AgScY2(110) (P4/mmm), 7.4 Å thick film by SevenNet-0 (machine-learned potential) → E_surf 0.67 J m-2
Mg2RhNiSb2 (Ibam), (010) surface, 18.6 Å film by r2SCAN meta-GGA → E_surf 0.65 J m-2
Mg4In4Sn (I4/mmm), (001) surface, 8.8 Å film by DFT (PBEsol) → E_surf 0.67 J m-2
Ga2AuBa(11-20) (R-3m), 8.8 Å thick film by HSE06 hybrid DFT (remark: doubtful: it includes the strain energy of another functional's geometry) → E_surf 0.61 J m-2
NiCs2H4(100) (I4/mmm), 12.2 Å thick film by DFT (PBEsol) → E_surf 0.19 J m-2
CoZrSi(010) (Pnma), 5.7 Å thick film by HSE06 hybrid DFT (remark: doubtful: it includes the strain energy of another functional's geometry) → E_surf 2.54 J m-2
CaMgPt2Al2 (P-3m1), (10-10) surface, 3.8 Å film by MS-B86bl (remark: doubtful: it includes the strain energy of another functional's geometry) → E_surf 1.58 J m-2
WNbTa2C2(11-20) (P3m1), 6.2 Å thick film by PET-OMat-S (machine-learned potential) → E_surf 3.16 J m-2
ZnCd2S2Te(100) (Imm2), 8.3 Å thick film by HSE06 hybrid DFT → E_surf 0.27 J m-2
GaCu2Ni3(100) (Cmmm), 5.5 Å thick film by HSEsol+SOC (remark: doubtful: it includes the strain energy of another functional's geometry) → E_surf 2.02 J m-2
NiCo2(001) (I41/amd), 15.5 Å thick film by BEEF-vdW (remark: doubtful: it includes the strain energy of another functional's geometry) → E_surf 2.36 J m-2
SrMgZnGe2 (I-4m2), (100) surface, 4.4 Å film by HSE06 hybrid DFT (remark: doubtful: it includes the strain energy of another functional's geometry) → E_surf 0.81 J m-2
InBi (indium bismuthide) (P4/nmm), (101) face, 6.9 Å thick film by HSE12+SOC (remark: doubtful: it includes the strain energy of another functional's geometry) → E_surf 0.25 J m-2
In4BaGe2(001) (P42/mnm), 8.9 Å thick film by r2SCAN meta-GGA → E_surf 0.45 J m-2
Cu8Fe(001) (I4/mmm), 3.5 Å thick film by MACE-MPA-0 (machine-learned potential) (remark: not the ground state) → E_surf 1.45 J m-2
InCuRhNb(110) (F-43m), 4.4 Å thick film by vdW-DF3-opt2 (remark: doubtful: it includes the strain energy of another functional's geometry) → E_surf 1.70 J m-2